formula; case; theory; remark; reactive adsorption energy from the gas (negative if exothermic) [eV]
TiCl4 on O-precovered Ru(0001) (quarter monolayer, hcp hollows, 2×2 periodicity); coverage 0.99 per nm², reacted: split into TiCl3 (on O and Ru) and Cl (on Ru), 1 Ti-Cl bond opened; rev-vdW-DF2; "not checked against measurements; other products may be lower"; -3.04
hexafluorobutadiene adsorbed on bare CoSi2(111), ending in a Si-Co-Si trilayer; coverage 0.91 per nm², reacted: split into C4F5 (on Co and Si) and F (on Si), 1 C-F bond opened; rev-vdW-DF2; "not checked against measurements; other products may be lower"; -3.11
HCl on clean Si(111)-(2×2) with adatoms and rest atoms; coverage 0.65 per nm², reacted: split into Cl (on Si) and H (on Si), 1 Cl-H bond opened; ωB97M-V//r2SCAN+rVV10; "the same calculation in r2SCAN+rVV10 missed its lab check; other products may be lower"; -2.87
MeSO3H adsorbed on bare RuO2(110); coverage 0.85 per nm², reacted: split into CH3SO3 (on Ru) and H (on O), 1 O-H bond opened; r2SCAN+rVV10; "this method missed its lab check; the slab's magnetism is unchecked; the slab's magnetism is probably much exaggerated"; -3.31
H2O2 adsorbed on the clean C54 TiSi2(001) surface; coverage 0.64 per nm², reacted: split into OH (on Ti) and OH (on Si and Ti), 1 O-O bond opened; RPBE; "not checked against measurements; the thin slab distorts; the surface is metastable, as it has a lower form; other products may be lower"; -5.58
GaMe3 adsorbed on amorphous SiO2 with 4.1 Si-CH3 per nm²; coverage 0.69 per nm², reacted: split into GaC2H6 (on O) and CH3 (on Si), 1 Ga-C bond opened; RPBE-D3//r2SCAN+rVV10; "not checked against measurements; one small patch, and a learned potential made the glass; other products may be lower"; -1.44
HfI4 adsorbate on a fluorinated m-HfO2(-111) slab, 18.3 F atoms/nm²; coverage 0.76 per nm², reacted: split into HfI3 (on F) and I (on Hf), 1 Hf-I bond opened; r2SCAN+rVV10; "not checked against measurements; the surface is metastable, as it has a lower form; other products may be lower"; -1.49
W(CO)6 adsorbed on bare W(110); coverage 0.88 per nm², reacted: split into WC5O5 (on W) and CO (on W), 1 W-C bond opened; vdW-DF2; "the same calculation in r2SCAN+rVV10 missed its lab check; other products may be lower"; -2.89
SiH4 on the bare nickel (111) surface; coverage 1.20 per nm², reacted: split into SiH3 (on Ni) and H (on Ni), 1 Si-H bond opened; rev-vdW-DF2; the same calculation in r2SCAN+rVV10 missed its lab check; -2.20
HCl on fluorinated wurtzite ZnO(10-10) with 11.9 F/nm²; coverage 0.75 per nm², reacted: split into Cl (on Zn) and H (on O), 1 Cl-H bond opened; HSE06-D3//r2SCAN+rVV10; "not checked against measurements; the surface is metastable, as it has a lower form; other products may be lower"; -1.57
Cl2 on the bare molybdenum (110) surface; coverage 0.89 per nm², reacted: split into 2 × Cl (on Mo), 1 Cl-Cl bond opened; r2SCAN+rVV10; this method missed its lab check; -6.58
NO adsorbed on a bare NiSi(010) slab, Pnma convention with the shortest lattice constant along b; coverage 0.89 per nm², reacted: split into N (on Ni and Si) and O (on Si), 1 N-O bond opened; vdW-DF2; "not checked against measurements; the thin slab distorts; the surface is metastable, as it has a lower form; other products may be lower"; -5.41
GeH2 on the bare copper (111) surface; coverage 1.14 per nm², reacted: split into Ge (on Cu) and 2 × H (on Cu), 2 Ge-H bonds opened; vdW-DF2; "the same calculation in r2SCAN+rVV10 missed its lab check; other products may be lower"; -1.73
butanal adsorbed on Co(0001), with a full layer of H in fcc hollows; coverage 1.19 per nm², reacted: C4H9O (with H from the surface, on Co); vdW-DF2; "not checked against measurements; other products may be lower"; -0.75
HfCl4 on the bare niobium (110) surface; coverage 0.81 per nm², reacted: split into HfCl2 (on Nb) and 2 × Cl (on Nb), 2 Hf-Cl bonds opened; rev-vdW-DF2; "the same calculation in r2SCAN+rVV10 missed its lab check; other products may be lower"; -3.04
SiH3 on the bare iridium (111) surface; coverage 0.98 per nm², reacted: split into SiH (on Ir) and 2 × H (on Ir), 2 Si-H bonds opened; r2SCAN+rVV10; "this method missed its lab check; other products may be lower"; -4.89
HCOOH adsorbate on hexagonal La2O3(0001) bearing 10.0 OH per nm² from hydroxylation; coverage 0.83 per nm², reacted: split into CHO2 (on La) and H (on O), 1 O-H bond opened; ωB97M-V//r2SCAN+rVV10; "not checked against measurements; one of several forms of this termination; the surface is metastable, as it has a lower form; other products may be lower"; -1.85
H2O adsorbed on bare 4H-SiC(11-20); coverage 0.93 per nm², reacted: split into OH (on Si) and H (on C), 1 O-H bond opened; r2SCAN+rVV10; "this method missed its lab check; other products may be lower"; -3.48
Sn(NMe2)4 adsorbed on Si0.5Ge0.5(100), with OH on each dimer's Si and H on its Ge, on alternate sides of the row; coverage 0.82 per nm², reacted: SnC8H26N4 (with H2 from the surface, on Ge); r2SCAN+rVV10; "not checked against measurements; one random arrangement of the alloy; other products may be lower"; -2.27
HfCp(NMe2)3 adsorbed on bare RuAl(110); coverage 1.00 per nm², reacted: split into HfC11H22N3 (on Al and Ru) and H (on Ru), 4 Hf-C and 1 C-H bonds opened; vdW-DF2; "the same calculation in r2SCAN+rVV10 missed its lab check; other products may be lower"; -1.05
adsorbed (CH3)3Ga on a bare GaAs(110) surface; coverage 0.74 per nm², reacted: split into GaC2H6 (on As) and CH3 (on Ga), 1 Ga-C bond opened; ωB97M-V//r2SCAN+rVV10; "the same calculation in r2SCAN+rVV10 missed its lab check; other products may be lower"; -1.48
F2 adsorbed on a free monolayer of h-BN; coverage 0.74 per nm², reacted: split into F (on N) and F (on B), 1 F-F bond opened; rev-vdW-DF2//r2SCAN+rVV10; "not checked against measurements; other products may be lower"; -1.65
HBr on hydroxylated rutile SnO2(110) (4.7 terminal OH, 4.7 bridging OH per nm²); coverage 0.78 per nm², reacted: split into Br (unbound) and H (on O), 1 Br-H bond opened; ωB97M-V//r2SCAN+rVV10; "not checked against measurements; depends on the slab's thickness; other products may be lower"; -0.84
ruthenocene on clean Ti(0001); coverage 0.84 per nm², reacted: split into RuC10H8 (on Ti) and 2 × H (on Ti), 1 Ru-C and 2 C-H bonds opened; rev-vdW-DF2; "the same calculation in r2SCAN+rVV10 missed its lab check; the program warned about an electronic state; other products may be lower"; -6.06